Computed values

Crystal  Case  Functional  Remark  Result
gas-phase oxidative addition Rh(C2H4)Cp + CH4 → RhH(C2H4)(CH3)Cp  -  CCSD(T)//ωB97X-D3(BJ)  the same calculation in ωB97M-V missed its lab check on activation energies; its basis overbinds saddles with such heavy atoms, so the barrier is probably too low  enthalpy of the singlet transition state relative to the separated reactants at 298 K -12.9 kJ/mol
gas-phase reaction HfCl3(NEtMe) → HfCl3(NHMe) + C2H4  -  ωB97M(2)//PBE0-D3(BJ)  not checked against measurements  ΔH‡_298K for a single step 330.1 kJ/mol
gas-phase oxidative addition Rh(hfac)(CO)2 + H2 → RhH2(hfac)(CO)2  hfac: hexafluoroacetylacetonate  ωB97M-V//ωB97X-D3(BJ)  this method missed its lab check on activation energies  enthalpy of the singlet transition state relative to the separated reactants at 298 K 81.7 kJ/mol
gas-phase reaction CoCp(CO) + SiF(OH)(OSiH3)2 → CoH(OSiF(OSiH3)2)Cp(CO)  second reactant: a molecular model of a silanol beside a fluoride; surface modeled: silica  r²SCAN-D4//ωB97X-D3(BJ)  not checked against measurements  enthalpic barrier at 298 K from infinitely separated reactants along the triplet reaction path 80.5 kJ/mol
gas-phase activation of SiH$_{4}$ by Ir(Me-amd)(CO)$_{2}$ to give the oxidative addition product IrH(Me-amd)(SiH$_{3}$)(CO)$_{2}$  Me-amd: N,N'-dimethylacetamidinate  ωB97M-V//ωB97X-D3(BJ)  this method missed its lab check on activation energies  enthalpy of the singlet transition state relative to the separated reactants at 298 K 41.2 kJ/mol
gas-phase reaction La(OEt)3 + H2O → La(OH)(OEt)2 + EtOH  -  ωB97M-V//PBE0-D3(BJ)  not checked against measurements; the saddle lies below the separated products; the reactants first form a complex; the barrier from the reactants' complex may be much higher  ΔH^‡ at 298 K for one step, referenced to isolated reactants -64.5 kJ/mol; Gibbs free energy of activation at 298 K and 1 bar (one step, relative to separated reactants) -18 kJ/mol; Gibbs free energy of activation at 500 K and 1 bar (one step, relative to separated reactants) 15 kJ/mol; Gibbs free energy of activation at 700 K and 1 bar (one step, relative to separated reactants) 48 kJ/mol
gas-phase reaction P(OMe)3 + H2O → P(OH)(OMe)2 + MeOH  -  PBE0-D3(BJ)  not checked against measurements; the barrier from the reactants' complex may be much higher  ΔH^‡ at 298 K for one step, referenced to isolated reactants 148.8 kJ/mol; Eyring activation entropy of one step at 298 K and 1 bar, with separated reactants as reference -164 J/(mol K)
homogeneous gas-phase Ta((CH$_{3}$)$_{3}$CN)(N(CH$_{3}$)$_{2}$)3 + CH$_{3}$OH reaction producing Ta((CH$_{3}$)$_{3}$CNH)(N(CH$_{3}$)$_{2}$)3(CH$_{3}$O)  -  r²SCAN-D4//ωB97X-D3(BJ)  not checked against measurements  enthalpy of the singlet transition state relative to the separated reactants at 298 K -11.8 kJ/mol
the gas-phase reaction WO2I2 + NH3 → WO2I(NH2) + HI  -  PBE0-D3(BJ)  not checked against measurements; the barrier from the reactants' complex may be much higher  ΔH^‡ at 298 K for one step, referenced to isolated reactants 58.0 kJ/mol; Eyring activation entropy of one step at 298 K and 1 bar, with separated reactants as reference -144 J/(mol K)
gas-phase reaction GeMe3(NEt2) → GeHMe3 + EtN=CHMe  -  ωB97M-V//PBE0-D3(BJ)  not checked against measurements  ΔH‡_298K for a single step 311.1 kJ/mol; single-step Gibbs free energy barrier at 298 K and 1 bar 312 kJ/mol; single-step Gibbs free energy barrier at 500 K and 1 bar 312 kJ/mol; single-step Gibbs free energy barrier at 700 K and 1 bar 312 kJ/mol
gas-phase reaction Hf(OMe)3(OEt) → Hf(OH)(OMe)3 + C2H4  -  ωB97M-V//PBE0-D3(BJ)  not checked against measurements  ΔH‡_298K for a single step 275.1 kJ/mol; single-step Gibbs free energy barrier at 298 K and 1 bar 273 kJ/mol; single-step Gibbs free energy barrier at 500 K and 1 bar 271 kJ/mol; single-step Gibbs free energy barrier at 700 K and 1 bar 268 kJ/mol
the gas-phase protolysis In(CH3)3 + HCOOH → In(HCOO)(CH3)2 + CH4  -  CCSD(T)//ωB97X-D3(BJ)  the same calculation in ωB97M-V missed its lab check on activation energies; its basis overbinds saddles with such heavy atoms, so the barrier is probably too low  enthalpy of the singlet transition state relative to the separated reactants at 298 K -31.6 kJ/mol
gas-phase reaction Sn(OEt)4 + H2O → Sn(OH)(OEt)3 + EtOH  -  r²SCAN-D4//PBE0-D3(BJ)  not checked against measurements; the saddle lies below the separated products; the reactants first form a complex; the barrier from the reactants' complex may be much higher  ΔH^‡ at 298 K for one step, referenced to isolated reactants -26.8 kJ/mol
gas-phase reaction NbI5 + H2O → NbI4(OH) + HI  -  CCSD(T)//PBE0-D3(BJ)  not checked against measurements; the barrier from the reactants' complex may be much higher  ΔH^‡ at 298 K for one step, referenced to isolated reactants 29.7 kJ/mol
the gas-phase abstraction Ru(PhEt)(chd) + CH3 → Ru(cyclo[C(CHCH3)CHCHCHCHCH])(chd) + CH4  PhEt: ethylbenzene, chd: 1,3-cyclohexadiene  r²SCAN-D4//ωB97X-D3(BJ)  the same calculation in ωB97M-V missed its lab check on activation energies  Δ‡H at 298 K (doublet PES, referenced to separated reactants) 23.4 kJ/mol
gas-phase reaction HN(CH3)2 + SiF(OSiH3)3 → HF + Si(OSiH3)3(N(CH3)2)  second reactant: a molecular model of a fluoride; surface modeled: silica  PBE0-D3(BJ)//ωB97X-D3(BJ)  not checked against measurements; the saddle lies below the separated products  enthalpy of the singlet transition state relative to the separated reactants at 298 K 51.6 kJ/mol
gas-phase reaction AlMe2(tBu) → AlHMe2 + Me2C=CH2  -  ωB97M(2)//PBE0-D3(BJ)  the same calculation in ωB97M-V missed its lab check  ΔH‡_298K for a single step 132.0 kJ/mol
Si(OCH$_{3}$)$_{4}$ + AlH$_{3}$ → SiH(OCH$_{3}$)$_{3}$ + AlH$_{2}$(CH$_{3}$O) (gas-phase ligand exchange)  -  PW6B95-D3(BJ)//ωB97X-D3(BJ)  not checked against measurements; the saddle lies below the separated products  enthalpy of the singlet transition state relative to the separated reactants at 298 K -37.0 kJ/mol
the gas-phase reaction Se(NHtBu)2 → Se(NH2)(NHtBu) + Me2C=CH2  -  r²SCAN-D4//PBE0-D3(BJ)  not checked against measurements  ΔH‡_298K for a single step 242.8 kJ/mol
the gas-phase oxidative addition Ir(EtCp) + CH3OH → IrH(CH3O)(EtCp)  -  PW6B95-D3(BJ)//ωB97X-D3(BJ)  the same calculation in ωB97M-V missed its lab check on activation energies; strong spin-orbit coupling is left out  enthalpic barrier at 298 K from infinitely separated reactants along the triplet reaction path -35.1 kJ/mol
gas-phase formation of SiCl(CH$_{3}$)$_{2}$(OCH$_{3}$) and CH$_{4}$ from SiCl(CH$_{3}$)$_{3}$ and CH$_{3}$OH by protonolysis  -  ωB97M-V//ωB97X-D3(BJ)  this method missed its lab check on activation energies  enthalpy of the singlet transition state relative to the separated reactants at 298 K 154.9 kJ/mol
gas-phase addition MoO2(acac)2 + H2O → MoO(acac)2(OH)2  acac: acetylacetonate  PW6B95-D3(BJ)//ωB97X-D3(BJ)  not checked against measurements  enthalpy of the singlet transition state relative to the separated reactants at 298 K 112.3 kJ/mol
the gas-phase reaction AlH2(hmds) → AlH + SiMe3(NHSiMe3)  hmds: bis(trimethylsilyl)amido  CCSD(T)//PBE0-D3(BJ)  not checked against measurements  ΔH‡_298K for a single step 292.4 kJ/mol
the gas-phase reaction InCl2(NEt2) → InCl2(NHEt) + C2H4  -  ωB97M(2)//PBE0-D3(BJ)  not checked against measurements; the program warned about an electronic state  ΔH‡_298K for a single step 278.6 kJ/mol